{"compound": "Pb2SiC", "space_group": "No. 160", "method": "PBEsol", "E_f [eV atom⁻¹]": 0.6}
{"compound": "Sc4RhCo2Mg", "space_group": "No. 166", "method": "HSE06", "calculated energy gap [eV]": 0.0}
{"compound": "YPdSi", "space_group": "No. 194", "method": "PBEsol", "B0 [GPa]": 108}
{"compound": "Ti2Pd2GaSb", "space_group": "No. 40", "system": "pressurized to 5 GPa", "method": "r2SCAN", "hole eff. mass (directional harmonic avg.) [m0]": 0.932}
{"compound": "KYbBr3", "space_group": "No. 221", "system": "(111) in-plane biaxial strain of +0.75%", "method": "MACE-MPA-0 (machine-learned potential)", "volume per atom [Å^3/atom]": 37}
{"compound": "MgTa2O6", "space_group": "P42/mnm", "system": "-4.5% biaxial strain in the (001) plane, other dimensions held", "method": "SCAN+rVV10", "CBM effective mass [m0]": 1.30}
{"compound": "SiC", "space_group": "P-4m2", "method": "r2SCAN", "D(E) averaged from about 0.2 eV below to about 0.2 eV above EF [states/eV per atom]": 0.240}
{"compound": "TiPt3Li2", "space_group": "No. 65", "method": "HSE06", "E_f [eV atom⁻¹]": -0.9}
{"compound": "CaC2", "space_group": "No. 139", "system": "(001) in-plane biaxial strain of +4.5%", "method": "B3LYP", "calculated min. direct gap [eV]": 4.371}
{"compound": "C7H5Br2NO2", "space_group": "No. 2", "system": "uniaxial strain ε = -1% along [010]", "method": "r2SCAN+D3(BJ)", "longest Br bond length in the first coordination shell [angstrom]": 1.897, "mean ε_trans [%]": 0.261}
{"compound": "PtMn", "space_group": "No. 123", "method": "MS2", "remark": "doubtful: the run may have ended in a false, metastable or unconverged electronic or spin state", "E_f [eV atom⁻¹]": -0.6}
{"compound": "Ba3ZnTaNbO9", "space_group": "P3m1", "method": "r2SCAN", "CBM effective mass [m0]": 0.95}